Computed values

SiSn in P6_3mc, no. 186 was studied in PBE, where its theoretical band gap equals 0.19 eV.

Within rSCAN, hexagonal WO3 in P6/mmm is found to have a theoretical band gap of 0.62 eV. As measured, WO3 (hexagonal, P6/mmm) has an optical gap of 3.17 eV (nanostructure, hydrothermal nanosheet film grown with 20% ethanol, UV-Vis Tauc plot).

Within PBE+D3(BJ), Cd5Hg3Te8 in Cm, no. 8 is found to have a theoretical band gap of 0.00 eV.

Within LAK, Al2B4N3As3 in Amm2, no. 38 (at the lattice parameters of Al2B4N3P3) is found to have a theoretical band gap of 0.75 eV.

CuSn4 in Ccce, no. 68 (-1% [010] uniaxial strain) was studied in PBEsol, where its theoretical band gap equals 0.00 eV.

Within MS2, CO2 in P6222 is found to have a theoretical band gap of 7.11 eV.

Ga5Al3S8 in P3m1 was studied in PBE0@PBE, where its theoretical band gap equals 2.58 eV.

Pt2Ge in P6_3/mmc, no. 194 (at a pressure of 4.5 GPa) was studied in revPBE, where its theoretical band gap equals 0.00 eV.